Calculated properties

At the r2SCAN+U level, Ni6O7 in P-1 shows a volume of 10 Å³ per atom.
According to r2SCAN, SrPt2B in P6222 has a volume of 17 Å³ per atom.